DFT results

r2SCAN+rVV10 predicts that C$_{6}$H$_{13}$NO$_{3}$ (P$\bar{1}$) has an energy above the convex hull of 134 meV/atom, a cohesive energy E$_{c}$ of 4.32 eV atom⁻¹ and a mass density of 1.35 g/cc.